GdCoPbSi2 (Fmm2); DFT (PBEsol); volume: 18.4 A^3/atom
tetragonal ScHfCu (I4mm, tetragonal), Hf_{i}^{0}, 27-site supercell, all Δμ = 0 relative to the elemental phases; HSE06 hybrid DFT (remark: doubtful: it includes the strain energy of another functional's geometry); formation energy: 3.20 eV
monoclinic NaNiO2 (P21/c, monoclinic), (010) facet, film 9.0 angstroms in thickness; HSE06 hybrid DFT; electron affinity: 3.26 eV
TlLaIn2Cl6 (R3); DFT (PBEsol); photon energy at which the absorption coefficient reaches 10 μm⁻¹: 3.447 eV; R at 589 nm: 14.08 %; refractive index n (λ = 589 nm): 2.201; extinction coefficient k at 589 nm: 0.000; refractive index n (λ = 193 nm): 1.650; extinction coefficient k at 193 nm: 1.624